DFT results

Calculations on an unsupported 3.99-nm-thick nanosheet with (111) faces, made of cubic CoSi2 (cobalt disilicide) (space group #225) (39-atomic-layer slab, Si-terminated on both sides, unrelaxed spacing of 0.77 Å to the subsurface Co layer) with RPBE on rescaled r²SCAN geometries (remark: not checked against measurements) yield an energy ΔE above the bulk crystalline phase (T = 0 K) of 0.053 eV per atom and an excess energy normalized by the nominal surface area at 0 K of 1.33 J m-2.

Calculations on an unsupported Ø 0.44 nm nanowire with [100] axial orientation, made of cubic Pt (platinum) (space group #225) (4 atoms per unit cell) with RPBE on rescaled PBEsol geometries (remark: not checked against measurements) yield an energy ΔE above the bulk crystalline phase (T = 0 K) of 1.691 eV per atom and an excess energy normalized by the nominal surface area at 0 K of 1.92 J m-2.

With RPBE on rescaled r²SCAN geometries, we obtain for a free-standing 1.35 nm diameter [100] nanowire of Cu (space group Fm-3m) (45 atoms per repeat) (remark: not checked against measurements) an energy ΔE above the bulk crystalline phase (T = 0 K) of 0.298 eV per atom and an excess energy normalized by the nominal surface area at 0 K of 1.34 J m-2.

With r2SCAN, we obtain for an unsupported 1.36-nm-thick nanosheet with (110) faces, made of tetragonal WSi2 (tungsten disilicide) (space group #139) (6 monolayers) (remark: not checked against measurements) an energy ΔE above the bulk crystalline phase (T = 0 K) of 0.300 eV per atom and an excess energy normalized by the nominal surface area at 0 K of 2.44 J m-2.

Calculations on an unsupported Ø 1.58 nm nanowire with [111] axial orientation, made of cubic Al (aluminum) (space group #225) (85 atoms per unit cell) with PBEsol on rescaled r²SCAN geometries (remark: not checked against measurements) yield an energy ΔE above the bulk crystalline phase (T = 0 K) of 0.303 eV per atom and an excess energy normalized by the nominal surface area at 0 K of 1.19 J m-2.

With PBEsol on rescaled r²SCAN geometries, we obtain for a free-standing 0.56 nm thick (100) film of PtSi (space group Pnma) (8 atomic layers, both faces Si-terminated and cut 0.96 Å above the next Pt layer) (remark: not checked against measurements) an energy ΔE above the bulk crystalline phase (T = 0 K) of 0.579 eV per atom and an excess energy normalized by the nominal surface area at 0 K of 1.74 J m-2.

With RPBE on rescaled PBEsol geometries, we obtain for an unsupported 1-nm-thick nanosheet with (111) faces, made of cubic Co (cobalt) (space group #225) (5 monolayers) (remark: not checked against measurements) an energy ΔE above the bulk crystalline phase (T = 0 K) of 0.255 eV per atom and an excess energy normalized by the nominal surface area at 0 K of 1.87 J m-2.

Calculations on an unsupported Ø 1.34 nm nanowire with [110] axial orientation, made of cubic Nb (niobium) (space group #229) (36 atoms per unit cell) with RPBE on rescaled r²SCAN geometries (remark: not checked against measurements) yield an energy ΔE above the bulk crystalline phase (T = 0 K) of 0.740 eV per atom and an excess energy normalized by the nominal surface area at 0 K of 2.14 J m-2.